First-principles data

CsRb2Au3 (P4/mmm) was studied in r2SCAN, where its hole effective mass in the ab plane equals 0.21 m_0 and its hole effective mass along c equals 0.20 m_0.
FeCuBr4 (C2221, no. 20) was studied in r2SCAN+U+rVV10, where its shortest Fe–Br distance equals 2.37 angstrom and its shortest Cu–Br distance equals 2.40 angstrom.